cubic Ti-Nb-Ru-Al compound TiNbRuAl [#216], at a pressure of 5 GPa | revTPSS | N(E) within ~0.2 eV of E_F: 1.226 states/eV per atom | mean Fermi velocity ⟨v_F⟩: 2.582 10⁵ m/s
β-Nb2N | r2SCAN+D3(BJ)-ATM | N(E) within ~0.2 eV of E_F: 0.365 states/eV per atom
CoAl3 [Pm-3m], -3% uniaxial strain along [111] | DFT (PBEsol) | N(E) within ~0.2 eV of E_F: 0.368 states/eV per atom | E_strain: 7.496 meV/atom
monoclinic W2VGeSi5 [#8] | WC | N(E) within ~0.2 eV of E_F: 0.326 states/eV per atom
monoclinic IrNi2RuSi4 (iridium nickel ruthenium silicide) [#6], at a pressure of 6 GPa | DFT (r2SCAN) | N(E) within ~0.2 eV of E_F: 0.303 states/eV per atom
Ti2CdPb [Pmmm] | DFT (PBEsol) | N(E) within ~0.2 eV of E_F: 0.822 states/eV per atom | mean Fermi velocity ⟨v_F⟩: 3.126 10⁵ m/s
PdTe2 [P-3m1] | rSCAN | N(E) within ~0.2 eV of E_F: 0.461 states/eV per atom
monoclinic PtNiGeSi [#11] | optB88-vdW | N(E) within ~0.2 eV of E_F: 0.362 states/eV per atom